Rh (space group No. 225), N-O interstitial pair, 108-site supercell, N–O distance 4.14 Å, no shared host neighbors, N coordinated by 6 Rh and O by 4 Rh
functional: r²SCAN
remark: not checked against measurements
Eb (positive if bound): 0.040 eV

one W atom on free-standing pristine graphene, at 4% biaxial tension
functional: HSE06+rVV10 on r²SCAN+rVV10 geometries
remark: the same calculation in r2SCAN+rVV10 missed its lab check
binding energy at the global-minimum site with respect to the free atom, positive if bound: 0.80 eV
transition-state energy for penetration relative to the free atom: 2.99 eV